At the TASK level, nitrogen on the oxygen site near the interface of a-Al2O3 on a-InGaZn4O7 (1.0 Å into the amorphous InGaZn4O7 from interface 1, at a site bonded to 1 Al + 2 Ga + 1 Zn) (remark: one site in one model; one charge is only metastable; the glass itself may hold the carrier; a nearby site is lower; a lower state of another sort isn't counted; includes a wider rearrangement of the stack; not converged with the cell's size; an unsure charge correction; the same calculation in HSE06 missed its lab check) shows a trap energy ET − EV for the +5/+2 transition, with respect to the a-InGaZn4O7 valence band of -0.01 eV.
According to r²SCAN, the 12 O atoms (those within 4 Å of the defect) at an O vacancy (charge 0; the missing O was bonded to 2 In and 2 Ga; nearest metals Ga at 1.7 Å, In at 2.3 Å, Ga at 2.4 Å, In at 2.5 Å and Ga at 3.5 Å) in amorphous oxide of In and Ga in the atomic ratio 3:1 (remark: not checked against measurements; a learned potential made the glass; the structure isn't a minimum in HSE06; it may ionize in a larger cell) has a mean O 1s binding energy shift in the initial-state approximation, relative to the same atoms without the defect of 0.19 eV.
At the optB86b-vdW on r2SCAN geometries level, Os impurity in N1 Ti1 [Fm-3m] (rich limits set by the pure elements or spontaneous vacancies, ignoring other compounds) (remark: not checked against measurements) shows an activation energy for interstitial diffusion at equilibrium under Ti-rich conditions, referenced to the most stable site of 6.83 eV and an activation energy for interstitial diffusion at equilibrium under N-rich conditions, referenced to the most stable site of 9.35 eV.
At the r2SCAN with semicore states level, a Zn atom (bonded to 4 O at 1.93 to 2.00 Å) in amorphous oxide of Ga and Zn in the atomic ratio 1:5 (defect-free, quenched sample 7) (remark: such values missed their lab check; a learned potential made the glass) shows a ⁶⁷Zn quadrupolar coupling constant C_Q of 22.0 MHz.
According to DD-PBE0 on HSE06 geometries, a niobium-for-silicon substitution in 4H-SiC (4H polytype, charge -1, spin 1, on the quasi-cubic site of Si, about C3v symmetry) has a summed spin population Σρ(C) of 0.38 electrons, a summed spin population Σρ(Nb) of 1.23 electrons and a summed spin population Σρ(Si) of 0.39 electrons.
According to LC-ωPBE, a C dangling bond (backed by three Si, a C adatom on the hollow site) near the interface of SiO2 on the polar faces of 4H-SiC (model 3) (0.5 Å into the amorphous SiO2 from interface 1, the Si face, (0001), of 4H-SiC against SiO2, total charge 0, reaction: C• + H2 → C-H + H) (remark: one path at one site in one model; the reactants have a lower arrangement; the same calculation in HSE06 missed its lab check) has an EIS − E(DB⁰) − E(H2, gas) of 0.42 eV.
According to PBEsol on rescaled r2SCAN geometries, the Cu_Ru-O_i pair in Ru [P63/mmc] (96-site supercell, 3.10 Å apart, sharing 2 host neighbours, O beside 4 Ru) (remark: not checked against measurements; the interaction reaches far, so further shells and periodic images may matter) has a binding energy of the complex (positive if association is favoured) of 0.135 eV.
According to r2SCAN+rVV10 on rev-vdW-DF2 geometries, an ordered monolayer of the phosphonic acid C4H11O3P (R-PO(OH)2 → RPO3* + H2, R = butyl) on pristine (111) facet of Rh (4.6 molecules per nm², 2 per cell) (remark: this kind of calculation missed its lab check; such changes were mostly too negative) has a WF shift vs. uncoated substrate of -0.95 eV.
At the r2SCAN+rVV10 level, a neutral Bi atom on Si's site in adsorbate-free 2×1-reconstructed Si(001) surface in a 4-dimer simulation cell (1.18 nm² cell) (remark: this method missed its lab check) shows a segregation energy from the ninth to the top atomic layer, negative if favourable of -2.28 eV, an energy of the atom in the second layer relative to the ninth layer of -0.76 eV, an E_seg, 9th → 3rd layer, between dimer rows (negative if favorable) of -0.62 eV, an energy of the atom in the fourth layer between the dimer rows relative to the ninth layer of -0.54 eV and an energy change on moving the atom from the ninth to the sixth layer of -0.23 eV.
At the r2SCAN ΔSCF on r2SCAN+rVV10 geometries level, a C atom (bonded to 3 H and N; one of 2 alike) of intact adsorbed SiH3(NMe2) on clean MgO(100) slab (coverage 0.71 per nm²) (remark: its lab check passed, but had no case like this) shows a C 1s binding energy (referenced to the vacuum level of the adsorbate-free surface, calibrated to one measured line) of 290.01 eV.
At the r2SCAN ΔSCF on HSE06 geometries level, a Si atom (bonded to 1 N at 1.83 Å and 3 Si at 2.34 to 2.47 Å; bonded to the added N; 1.7 Å into the Si from the interface) at a Si dangling bond (backed by three Si) with N in place of the Si (charge 0; 1.0 Å into the Si from the interface) in a stack of (001)Si/HfO2 structure (remark: atoms' shifts narrowly missed their lab check; one small model of the interface; the frozen core made Si's shifts 12% too large in test molecules) shows a Si 2p binding energy shift with respect to the same atom without the defect of 0.93 eV.
At the optB88-vdW//rev-vdW-DF2 level, the reaction Ni(Me-amd)2(g) + 15/2 O2(g) → Ni(s) + 4 CO2(g) + 4 HCN(g) + 7 H2O(g) (Me-amd: N,N'-dimethylacetamidinate) (remark: this method missed its lab check, putting depositions too far uphill) shows a reaction energy (electronic) of -26.11 eV, a Gibbs free energy of reaction at 200 °C and 1 bar partial pressure of each gas of -30.85 eV, a Gibbs free energy of reaction at 300 °C and 1 bar partial pressure of each gas of -31.78 eV and a Gibbs free energy of reaction at 400 °C and 1 bar partial pressure of each gas of -32.72 eV.
According to LAK on r2SCAN geometries, an O atom (bonded to 4 In; 3.66 Å from the defect) at interstitial H (charge +1; as a hydroxyl; nearest metals In at 2.6 Å, Ga at 2.7 Å, In at 2.7 Å, In at 2.8 Å and In at 2.8 Å) in amorphous In-Ga-Zn oxide (In:Ga:Zn = 3:1:1) (remark: such values missed their lab check; a learned potential made the glass) has a C_Q (e²qQ/h) of ¹⁷O of 3.83 MHz.
According to HSE, an iron-for-gallium substitution in β-Ga2O3 [C2/m] (octahedral Ga site, charge +1, 2 unpaired electrons) has a distance between Fe and its nearest O neighbour of 1.85 angstrom, a bond-stretching force constant k between Fe and its nearest O neighbor of 7.4 eV/Å², a Fe–O distance (2nd to 3rd nearest O atoms) of 1.88 angstrom, a radial force constant kr between Fe and each of the 2nd to 3rd closest neighbouring O atoms of 7.6 eV/Å², a Fe–O distance (4th nearest O atom) of 1.89 angstrom and a spring constant along the line from iron to the 4th closest oxygen atom of 6.1 eV/Å².
At the PBEsol on r2SCAN+rVV10 geometries level, a shorted capacitor of polar (Pca21) Hf0.5Zr0.5O2 (111) between Ru(0001) electrodes (6 cation planes thick, ordered alloy, hcp Ru strained to fit the film, single domain, polarization counted from cubic fluorite, with Ga in place of all the outermost cations and 1/2 O removed for each outermost cation at its top interface, polarized away from the top interface) (remark: not checked against measurements) shows a change in electron barrier height at the top interface relative to the stoichiometric interface of 0.36 eV.
According to LAK on r2SCAN geometries, an O atom (bonded to 4 In; 3.96 Å from the defect) at an O vacancy holding two H (charge +2; as one H on metal and a hydroxyl; the missing O was bonded to 3 In; nearest metals In at 2.2 Å, In at 2.3 Å, In at 2.4 Å, In at 3.2 Å and In at 3.2 Å) in In2O3 in the amorphous state (remark: such values missed their lab check; a learned potential made the glass) has a C_Q (e²qQ/h) of ¹⁷O of -1.47 MHz.
According to PBEsol on HSE06 geometries, a fluorine-for-oxygen substitution complexed with a magnesium-for-titanium substitution in anatase TiO2 (charge 0, spin 1/2, about C2v symmetry) (remark: this charge is never the stable one) has a summed spin population Σρ(F) of 0.00 electrons, a summed spin population Σρ(Mg) of 0.00 electrons, a summed spin population Σρ(O) of 1.06 electrons and a summed spin population Σρ(Ti) of -0.06 electrons.
According to HSE06 on r2SCAN geometries, an O atom (bonded to 1 In and 3 Zn; 2.67 Å from the defect) at interstitial H (charge -1; as H on metal; nearest metals Zn at 1.6 Å, Zn at 1.7 Å, Zn at 2.4 Å, Zn at 2.5 Å and In at 3.1 Å) in amorphous oxide of In and Zn in the atomic ratio 1:5 (remark: such values missed their lab check; a learned potential made the glass; usually not the lowest form at this charge) has a C_Q (e²qQ/h) of ¹⁷O of 2.95 MHz.
According to GGA-PBEsol, diffusion of tantalum-site indium via tantalum vacancies in rocksalt TaC (path: the lowest for long-range travel) (remark: a rival form or path lies close; not checked against measurements) has a migration volume (positive if pressure raises the barrier) of 7.1 Å^3, a minimum ∂Em/∂ε_biax over orientations, (001) plane, tensile strain positive of -415 meV/%, a dE_m/dε for in-plane biaxial strain, (001) plane (ε > 0 in tension, max. over orientations) of -170 meV/%, a (∂Em/∂ε)_min over orientations, uniaxial stress along [100], tension positive of -179 meV/% and a maximum strain derivative of the migration barrier over orientations, uniaxial stress along [100] (tensile strain positive) of 32 meV/%.
According to PBEsol on HSE06 geometries, a hafnium-for-aluminum substitution complexed with an aluminum vacancy in α-Al2O3 (charge -1, spin 1/2, about C1 symmetry) has a summed spin population Σρ(Al) of -0.01 electrons, a summed spin population Σρ(Hf) of 0.00 electrons and a summed spin population Σρ(O) of 1.01 electrons.
According to RPBE ΔSCF on r2SCAN+rVV10 geometries, a Si atom (bonded to 2 Cl, and to 2 Si and 2 Ti of the surface) of intact adsorbed SiCl2 on bare, unpassivated (001) surface of the C54 polymorph of TiSi2 (coverage 0.64 per nm²) (remark: its lab check passed, but had no case like this; the thin slab distorts; the surface is metastable, as it has a lower form; at best metastable, as a reacted form is lower) has an EB(Si 2p3/2) (EF = 0, calibrated to one experimental line) of 100.46 eV and a Si 2p3/2 relative binding energy (substrate line set to zero) of 1.38 eV.
According to LC-ωPBE-D3(BJ)/SMD//B3LYP-D4, hydrolytic cleavage of the silicon–germanium bond of the SiGe model compound Si(GeH3)(SiH3)(OH)-GeH3 by H2O in an aqueous medium (3 further explicit waters, in pure water, direct path with no adduct) (remark: this method missed its lab check; ωB97M-V's barriers for Ge and SiGe are far above those from measured etch rates) has a Gibbs energy of activation at 25 °C taken as the largest increase from the reactants or any preceding minimum of 99.9 kJ mol⁻¹ and a log10 of the per-bond transition state theory rate in s⁻¹ at 25 °C in pure H2O of -4.7.
At the r2SCAN+rVV10 level, a Si atom (bonded to 3 H and N) of intact adsorbed SiH3(NiPr2) on bare GaN(10-10) (coverage 1.01 per nm²) (remark: at best metastable, as a reacted form is lower) shows a shortest Si-H bond distance of 1.46 angstrom, a longest Si–H bond length of 1.50 angstrom, a bond distance R(Si–N) of 1.79 angstrom and a vertical offset Δz from the highest non-H atom of the pre-adsorption surface of 2.5 angstrom.
At the B3LYP-D4/C-PCM level, the first intermediate in the aqueous cleavage of the Ti-O bond of Ti(OSiH3)2(OH)-OSiH3 (a cluster model of a silicate of Ti) by HF (3 further explicit waters, etchant at 1 mol/L, a path on which the metal first binds the new group; at this point: with the bond whole and a new group other than water on the metal) shows a Ti–O distance to the leaving group of 1.848 angstrom, a new Ti–F bond length of 1.875 angstrom and an angle of the new bond relative to the bond to the leaving group of 161 deg.
According to HSE, a Si dangling bond backed by two O and one Si near the SiO2/Si(110) interface (1.4 Å into the amorphous SiO2 from interface 1, total charge 0, reaction: among the atoms of Si• + H2S, a step that breaks S-H and forms Si-H) (remark: one path at one site in one model; a more direct path may be much lower; the reactants have a lower arrangement; not checked against measurements) has a forward activation energy of 0.21 eV.
According to r2SCAN+rVV10, the removal of one surface atom as SnBr4(g) on hydroxylated rutile SnO2(110), with 4.7 terminal OH and 4.7 bridging OH per nm², after replacing 9.3 OH per nm² by Br (1.29 nm² cell) (remark: not checked against measurements; an upper bound; sensitive to the slab's thickness) has an energy of removal at the most favourable site found, using surface ligands where any are needed of 2.65 eV.
According to r2SCAN+rVV10, a 4-atom Pd cluster on W(110), with half a layer of O in threefold hollows (2×1) (unreacted with the surface) (remark: this method missed its lab check; a larger cell may hold a lower, longer shape; rests on an intact structure that is metastable against reacting with the surface) has a heaped or upright minus flat-lying energy difference of 1.63 eV.
According to optB86b-vdW on r2SCAN geometries, a titanium-for-niobium substitution in N3 Nb4 [I4/mmm] (the lowest of the inequivalent sites, rich limits set by the pure elements or spontaneous vacancies, ignoring other compounds) (remark: not checked against measurements) has a solution energy of Ti under Nb-rich conditions, relative to bulk Ti of -1.18 eV and a solution energy of Ti under N-rich conditions, relative to bulk Ti of -3.19 eV.
According to B3LYP-D4/C-PCM, the reaction of F⁻ with SiF3-CH2NH2 in water that breaks the Si-C bond (cluster model of an as-made or post-plasma low-k film) (3 further explicit waters, etchant at 1 mol/L, associative path) (remark: this method missed its lab check) has a Gibbs free energy at 25 °C of the upper point relative to the lower point (points taken from the ωB97M-V barrier) of 137.4 kJ mol⁻¹.
According to DD-PBE0 on HSE06 geometries, a fluorine-for-oxygen substitution complexed with a lanthanum-for-hafnium substitution in monoclinic HfO2 [P21/c] (charge +1, spin 1/2, on the O site with 3 Hf at a mean 2.08 Å, about C1 symmetry, nucleus: Hf with 7 O at 2.03 to 2.23 Å, 3.11 Å from the atom with the most spin) has an integrated spin magnetization in the atom's Voronoi volume of -0.004 electrons.
According to ωB97X-D3(BJ), gas-phase SiH2Cl2 activation by IrH(PF3)3 through oxidative addition to yield IrH(SiH2Cl)Cl(PF3)3 (remark: the path may end in a higher isomer of the product) has an interatomic distance of the former Si–Cl bond in the product of 4.79 angstrom, a Si–Cl Mayer bond order in the product (broken bond) of 0.11, a length of the newly formed Ir–Si bond in the product of 2.36 angstrom, a Mayer bond order of the product's new iridium–silicon bond of 0.90, a length of the newly formed Ir–Cl bond in the product of 2.43 angstrom and a Mayer bond order of the product's new iridium–chlorine bond of 0.68.
At the rev-vdW-DF2 level, Mn(C9H9S)(CO)3 (solid) (molecular crystal, space group P21/m, 2 formula units per primitive cell) shows a density of 1.674 g cm⁻³, a length of the unique-axis lattice vector of 9.081 angstrom and a wavenumber of the softest optical mode at Γ of 49 cm-1.